Calculations on rhombohedral Al$_2$O$_3$(01$\bar{1}$2) covered by cubic Ta(110), lattice match 2 with r2SCAN+rVV10 with HSE06 band edges (remark: this method failed a lab check: a barrier's change between two metals on one substrate) yield a Schottky barrier height for electrons of 3.42 eV and a Schottky barrier height for holes of 4.78 eV.